[r2SCAN+rVV10] Pca2_1 HfO2:(Gd,Ti) with 6.25% Gd and 3.12% Ti on the cation sublattice and 1.56% charge-compensating V_O on the O sublattice, no applied stress, random alloy modelled by one Hf29Gd2TiO63 SQS, single-domain, axis convention: 1 the longest axis, 3 parallel to P on the fluorite-referenced branch (remark: not checked against measurements): e33 = -1.18 C/m², e31 = -1.46 C/m², e32 = -1.29 C/m², e15 = -0.17 C/m², e24 = 0.69 C/m²
[r²SCAN] polar orthorhombic (Pca21) ZrO2 with La on 6.25% of the cation sites and compensating vacancies on 1.56% of the O sites, (001) film at -2% biaxial strain, one quasi-random Zr30La2O63 cell, single domain, axis 1 the long one and 3 along the polarization as counted from fluorite (remark: not checked against measurements; functionals disagree widely): e33 = -0.81 C/m²
[r2SCAN+rVV10] wurtzite AlN with Mg on 8.33% of the cation sites and Zr on 8.33% of the cation sites, (0001) film at -3% biaxial strain, one quasi-random Al40Mg4Zr4N48 cell, single domain (remark: not checked against measurements): e33 = 1.29 C/m², e31 = -0.82 C/m², e15 = -0.58 C/m², thin-film piezoelectric stress constant e31,f (clamped) = -1.23 C/m²
[HSE] polar orthorhombic (space group No. 29) ZrO2 with Y on 6.25% of cation sites, compensating V_O on 1.56% and uncompensated V_O on 3.12% of O sites, no applied stress, random alloy modelled by one Zr30Y2O61 SQS, single-domain, axis convention: 1 the longest axis, 3 parallel to P on the fluorite-referenced branch (remark: not checked against measurements): e33 = -1.37 C/m², e31 = -1.29 C/m², e32 = -1.43 C/m², e15 = -0.18 C/m², e24 = 0.64 C/m²